{"compound": "OH-terminated amorphous SiO2 (4.1 OH nm⁻²)", "system": "reaction MoF6 → MoF5* + F* at a full inhibitor layer of bis(dimethylamino)dimethylsilane (bound by SiMe2(NMe2)2 + H* → SiC4H12N* + C2H7N; 2.1 per nm²), 1.45 nm² surface unit cell", "method": "r²SCAN+rVV10", "remark": "not checked against measurements; a product has no bond to the surface, and might desorb; one patch of a glass that a learned potential made; the slab has a lower form", "reaction energy (from the separated reactants to the adsorbed products) [eV]": -0.81}
{"compound": "pre-reaction adduct for gas-phase formation of Si(CH2)(CH3)2(OCH3) and Si(OH)(OSiH3)3 from Si(CH3)3(OCH3) and Si(O)(OSiH3)3", "system": "doublet; second reactant: a molecular model of a non-bridging oxygen, which is an Si-O radical; surface modeled: silica", "method": "PW6B95-D3(BJ)//ωB97X-D3(BJ)", "remark": "not checked against measurements", "enthalpy at 298 K relative to the separated reactants [kJ/mol]": -45.1}
{"compound": "cleavage of hydrogen from surface-bound CH3C(CH2)CH3, with CH3C(CH2)CH2 and H both staying adsorbed, on θ-CuAl2(001) terminated by aluminum", "method": "harmonic transition-state theory on rev-vdW-DF2", "remark": "this method missed its lab check on barriers", "log10 of the forward rate constant in s⁻¹ (200 °C)": 2.7, "log10 of the forward rate constant in s⁻¹ (300 °C)": 4.7, "log10 of the forward rate constant in s⁻¹ (400 °C)": 6.1, "log10 of the backward rate constant in s⁻¹ (300 °C, per site at unit coverages)": 5.4, "log10 of the reaction probability per collision from the gas (300 °C)": -4.6}
{"compound": "oxygen vacancy in amorphous In–Zn–O (In:Zn = 1:2)", "system": "number of atoms: 156, sample index: 5", "method": "HISS", "remark": "a learned potential made the glass; not checked against measurements", "transition level below conduction band (+2/0, between each charge's most stable site) [eV]": 0.09}
{"compound": "amorphous ternary oxide containing indium and gallium in a mole ratio of 1 to 2", "system": "O atom (bonded to 1 In and 2 Ga at 1.84 to 2.23 Å), quenched, defect-free, sample ID 2", "method": "LAK on r²SCAN geometries", "remark": "such values missed their lab check; a learned potential made the glass", "quadrupole coupling C_Q of ¹⁷O [MHz]": 4.06}
{"compound": "amorphous In-Ga-Zn-O (In:Ga:Zn = 3:1:2)", "system": "O atom (bonded to 2 In and 2 Zn; 3.37 Å from the defect) (the higher in coupling of 2 such) at an O vacancy holding one H (charge +1; as H on metal; the missing O was bonded to 3 In; nearest metals In at 2.1 Å, In at 2.2 Å, In at 2.6 Å, Zn at 3.3 Å and Zn at 3.5 Å)", "method": "DFT (r2SCAN)", "remark": "such values missed their lab check; a learned potential made the glass; the sign means little, as η is near 1", "quadrupole coupling C_Q of ¹⁷O [MHz]": 2.24, "field-gradient asymmetry η": 0.95}
{"compound": "gaseous AsH3", "system": "name: arsine", "method": "ωB97M-V//ωB97X-D3(BJ)", "As 4p share of the orbital emptied by vertical ionization [%]": 71, "As 4s share of the orbital emptied by vertical ionization [%]": 15, "H 1s share of the orbital emptied by vertical ionization [%]": 13, "root-mean-square radius of the orbital emptied by vertical ionization [Å]": 1.5}
{"compound": "P4mm BaTiO3(001) ferroelectric capacitor with RuO2-terminated SrRuO3(001) top and bottom electrodes in short circuit", "system": "17 cation planes thick, ending in BaO, cubic perovskite SrRuO3 strained to fit the film, abrupt single-domain model, with La in place of all the outermost cations at its top interface, polarized away from the top interface, reached by spontaneous reversal from the opposite polarity, planes counted from the interface that the polarization points away from", "method": "r²SCAN+rVV10", "remark": "not checked against measurements", "out-of-plane polar cation-anion offset in cation plane 13 [Å]": 0.11, "out-of-plane polar cation-anion offset in cation plane 14 [Å]": 0.13, "out-of-plane polar cation-anion offset in cation plane 15 [Å]": 0.11, "out-of-plane polar cation-anion offset in cation plane 16 [Å]": 0.12, "out-of-plane polar cation-anion offset in cation plane 17 [Å]": 0.14}
{"compound": "the aqueous oxidation of the Si-H bond of Si(BH3⁻)(SiH3)(OH)-H (a cluster model of silicon with boron) by H2O2", "system": "3 further explicit waters, etchant at 1 mol/L, one-step oxidation", "method": "r²SCAN-D4/SMD//B3LYP-D4", "remark": "this method missed its lab check; B3LYP-D4 and ωB97M-V disagree, so the saddle may be misplaced", "Gibbs energy barrier at 25 °C (largest rise from the reactants or any minimum reached first) [kJ/mol]": 71.2, "log10 of the Eyring rate per bond in s⁻¹ (25 °C, 1 mol/L of etchant)": 0.3}
{"compound": "ZrN", "space_group": "Fm-3m", "system": "freestanding 0.23 nm (100) film, 1 monolayer", "method": "DFT (r2SCAN)", "remark": "not checked against measurements", "excess energy over the bulk crystal (0 K) [eV/atom]": 1.280, "excess energy per nominal surface area (0 K) [J/m²]": 1.95}
{"compound": "oxygen vacancy in 1:2:1 amorphous In-Ga-Zn oxide (In:Ga:Zn cation ratio)", "system": "number of atoms: 171, sample index: 2", "method": "DFT (r2SCAN)", "remark": "a learned potential made the glass; not checked against measurements; corrected for the glass's own relaxation", "long-range migration barrier from the deepest site (charge +2) [eV]": 1.27}
{"compound": "beta-Si3N4", "space_group": "P63/m", "system": "Va_{N}–C_{Si} pair, charge 0, spin 1/2, on the N site with 3 Si at a mean 1.73 Å, about Cs symmetry, nucleus: Si with 3 N at 1.76 to 1.79 Å, 3.34 Å from the atom with the most spin", "method": "DD-PBE0 on HSE06 geometries", "net spin on the atom (in its Voronoi cell) [electrons]": 0.013}
{"compound": "reaction in which peracetic acid oxidizes the Si–Ge bond of the SiGe model cluster SiH2(GeH3)–GeH3 in water", "system": "3 addl. explicit H2O, 1 M etchant, alt. path (not lowest found), stepwise oxidation", "method": "ωB97M-V/C-PCM//B3LYP-D4", "remark": "this method missed its lab check; ωB97M-V's barriers for Ge and SiGe are far above those from measured etch rates", "Gibbs energy barrier at 25 °C (largest rise from the reactants or any minimum reached first) [kJ/mol]": 129.5}
{"compound": "reaction Co(Me-amd)* → Co(CH3NC(CH2)NCH3)* + H* on Si-terminated CoSi2(111)", "system": "Me-amd: N,N'-dimethylacetamidinate", "method": "harmonic transition-state theory on optB88-vdW//rev-vdW-DF2", "remark": "the same calculation in rev-vdW-DF2 missed its lab check on barriers", "log10 of the forward rate constant in s⁻¹ (200 °C)": -5.1, "log10 of the forward rate constant in s⁻¹ (300 °C)": -2.2, "log10 of the forward rate constant in s⁻¹ (400 °C)": -0.1, "log10 of the backward rate constant in s⁻¹ (300 °C, per site at unit coverages)": 6.3}
{"compound": "Bi2Ge3Te6", "space_group": "R3m", "system": "r2SCAN structure", "method": "hybrid DFT (HSE06)", "remark": "without dispersion, so weakly bound layers or chains may lie too far apart; its Fermi surface is small, so slight doping could change this greatly; it has a gap, or nearly one, in some functional, so may be no metal; this method found a gap on its coarse mesh, which may be false", "ballistic conductance per area (across the (0001) plane) [×10¹⁵ S/m²]": 0.0138, "ballistic conductance per area (across the (10-10) plane) [×10¹⁵ S/m²]": 0.0200, "ballistic conductance per area (across the (11-20) plane) [×10¹⁵ S/m²]": 0.0205, "ballistic conductance per area (across the (10-11) plane) [×10¹⁵ S/m²]": 0.0201}
{"compound": "oxygen vacancy (V_O) close to the interface between amorphous Al2O3 and amorphous InGa3Zn2O8", "system": "interface 2, depth 5.0 Å into a-InGa3Zn2O8, CN(Ga) = 2, CN(Zn) = 2", "method": "HISS", "remark": "one site in one model; the glass itself may hold the carrier; not converged with the cell's size; a lower structure may be missing; the same calculation in HSE06 missed its lab check", "transition level above valence band of amorphous InGa3Zn2O8 (+2/0) [eV]": 3.60}
{"compound": "zircon-type HfSiO4", "system": "Va_{Si}, charge-state-specific ground-state geometry", "method": "hybrid DFT (HSE06)", "remark": "the same atoms are lower as another defect; the supercell may bias an open shell's anisotropy; not checked against measurements", "slope of the formation energy with tensile biaxial strain in the (001) plane (charge 0) [meV/%]": -109, "slope of the formation energy with tensile strain under uniaxial stress along [100] (charge 0, minimum over orientations) [meV/%]": -62, "slope of the formation energy with tensile strain under uniaxial stress along [100] (charge 0, maximum over orientations) [meV/%]": -42}
{"compound": "gas-phase ionizing electron–CH2FCH2 collision yielding H + CH2FCH⁺ + 2e with the ion in a rearranged structure", "system": "parent molecule: 2-fluoroethyl radical", "method": "PBE0-D3(BJ)//ωB97X-D3(BJ)", "remark": "not checked against measurements", "thermochemical threshold energy at 0 K [eV]": 11.51}
{"compound": "NiCl2(10-14)", "system": "reaction Ni* + 2 Cl* + CNCH3(g) → Ni vacancy + NiCl2(CNCH3)(g) at a top Ni atom (originally bonded to 5 Cl), 1.44 nm² cell", "method": "ωB97M-V//r²SCAN+rVV10", "remark": "not checked against measurements; another spin state is close in energy", "overall reaction energy per atom removed [eV]": 2.35}
{"compound": "gaseous Ta(NtBu)Cl3", "system": "name: (tert-butylimido)trichlorotantalum", "method": "ωB97M-V without VV10//ωB97X-D3(BJ)", "remark": "not checked against measurements", "mean static electronic polarizability [Å³]": 21.0}
{"compound": "the reaction SiF4* → SiF3* + F* on Si-terminated NiSi2(111)", "method": "rev-vdW-DF2", "Si-F distance in the transition state (breaking bond) [Å]": 1.77, "magnitude of the transition state's imaginary frequency (rigid slab) [cm-1]": 76, "net Bader charge on the adsorbate in the transition state [e]": -0.50, "zero-point correction to the forward barrier [eV]": -0.04}
{"compound": "Ti5Si3", "space_group": "P63/mcm", "system": "Na on Ti's site, the lowest of the inequivalent sites, rich limits set by the pure elements or spontaneous vacancies, ignoring other compounds", "method": "PBEsol on r²SCAN geometries", "remark": "not checked against measurements", "solution energy (Ti-rich, Na from bulk Na) [eV]": 3.01, "solution energy (Si-rich, Na from bulk Na) [eV]": 1.66}
{"compound": "wurtzite GaN", "space_group": "P63mc", "system": "Br on N's site, charge +2, no free-carrier scattering, 1e20 defects/cm³, averaged over directions", "method": "HSE06 (partly with r²SCAN force constants) + T-matrix and Boltzmann transport", "remark": "the same calculation in r2SCAN missed its lab check on dopants that give free carriers; the defect's scattering is probably a little low", "lattice thermal conductivity at 300 K (with only the defect's force-constant change) [W/(m K)]": 126}
{"compound": "SiH3(NiPr2) adsorbed on Ge(100)-(2×1), with one Cl on each dimer atom", "system": "coverage 0.78 per nm², intact", "method": "r²SCAN+rVV10", "remark": "not checked against measurements; at best metastable, as a reacted form is lower in r2SCAN+rVV10", "adsorption energy (negative if bound) [eV]": -0.43}